Calculated properties

Crystal  Space group  Case  Functional  Average volume per atom [Å3/atom]
ZrSnSe₄  P3m1  -  PBE+D3(BJ)  25.2
InGa2AlAs2P2  Pm  1 + 1 superlattice  GGA-PBEsol  22.7
ZnMnS₂  P3m1  -  PET-OMat-S (machine-learned potential)  21.3
ordered Al₀.₅Ga₀.₅P  P4̄m2  periodic 1/1 multilayer  MACE-MPA-0+D3(BJ) (machine-learned potential)  20.2
Sn2S2TeSe  P3m1  2 + 2 superlattice  PBE+D3(BJ)  25.2
CoPd  R3̄m  periodic 1/1 multilayer  r2SCAN meta-GGA  13.1
NbMoSe₄  P6̄m2  -  PBE+D3(BJ)  20.4
EuCd₂As₂  P3̄m1  -  GGA-PBE  25.5